Formula, Symmetry, System, Functional, Remark, Result, observed
CoPt2Zn, P4/mmm, -, r²SCAN, -, calculated Eg 0.00 eV, -
HfW7O24, P-1, -, r²SCAN+U, the magnetic order is undecided, net spin moment 0.06 μB/atom, -
Ca2CuAlO3S, P4/nmm, "gap: HSE06, wavelength: 589, thickness: 500", "r²SCAN with independent particles and HSE06's gap, where absorption reaches 1 per μm", -, absorption onset (α = 1 μm⁻¹) 3.27 eV, -
Tl4TiO4, I-4, -, HSE06, -, calculated Eg 2.93 eV, -
MgIr2O6(210) surface, P4_2/mnm, -, r²SCAN, -, γ_surf 1.64 J/m^2, -
PtGe2Se6, C2/m, -, r²SCAN+D4, -, mean atomic volume 22.9 Å^3/atom, -
AcAlF6, R-3, -, r²SCAN, -, net spin moment 0.00 μB/atom, -
MnPd4Cd3, P21/m, -, r²SCAN, -, shear modulus 47 GPa; Young modulus 126 GPa, -
Na2Sr4Zn5Si5, R3m, (0001) surface, r²SCAN+rVV10, -, γ_surf 0.27 J/m^2, -
GaTeI, P21/c, -, r²SCAN+D4, -, net spin moment 0.00 μB/atom, -
TiV2O4, P1, -, r²SCAN, the magnetic order is undecided, net spin moment 0.10 μB/atom, -
K3Mg2F7, I4/mmm, -, r²SCAN+rVV10, -, mean atomic volume 13.6 Å^3/atom, -
TiMn2Co4Sb3, I-4m2, "neutral Co vacancy, Co-rich", r²SCAN, -, ΔEf 0.13 eV, -
CuGaSiSe4, I-4, -, HSE06, -, calculated minimum vertical gap between the valence and conduction bands 2.66 eV; bandgap calculated with spin–orbit coupling (SOC) 2.57 eV; crystal density 4.80 g/cc; decomposition energy ΔEd (compound minus competing phases) 18 meV/atom, CuGaSiSe4 (tetragonal): density 4.74 g/cm³
AgInZrF8, Cc, -, HSE06, -, calculated minimum vertical gap between the valence and conduction bands 4.93 eV; bandgap calculated with spin–orbit coupling (SOC) 4.78 eV; crystal density 4.99 g/cc; decomposition energy ΔEd (compound minus competing phases) 20 meV/atom, -
BiMnO5, C2/c, -, r²SCAN+rVV10, -, calculated Eg 0.82 eV, -
CsSc3Te5, C2/m, -, G0W0 with spin-orbit coupling, -, calculated Eg 1.10 eV, -
ZnZrSn5O13, C2/m, -, HSE06, -, calculated Eg 3.03 eV, -
MgHfGe3O9, P-1, -, r²SCAN, -, mean atomic volume 10.1 Å^3/atom, -
AlSiC2, P-3m1, -, r²SCAN, -, net spin moment 0.00 μB/atom, -
CsGaTeS, C2/c, -, r²SCAN, -, net spin moment 0.00 μB/atom, -
In11(CN2)3N9, P31m, -, r²SCAN, -, net spin moment 0.00 μB/atom, -
Sc2InB3, P-3m1, -, r²SCAN, -, crystal density 4.95 g/cc; decomposition energy ΔEd (compound minus competing phases) 76 meV/atom; cohesive energy (E_coh) 5.56 eV/atom; electronic density of states at the Fermi level N(EF) 0.50 per eV per atom, -
CuIn26As26I, R3m, -, HSEsol, -, calculated Eg 0.29 eV, -